Within SevenNet-l3i5 (machine-learned potential), Ba4SrTa4O15 [No. 164] is found to have a cell volume per atom of 14.7 Å^3/atom.

CrRu2 [No. 62] was studied in PBEsol, where its cell volume per atom equals 12.8 Å^3/atom.